crystal  system  lab value  method  EA [eV]
wurtzite InAs  (101̄0)-oriented surface, t_film = 7.6 Å  InAs (cubic, F-43m): electron affinity 4.9 eV  DFT (PBE)  4.14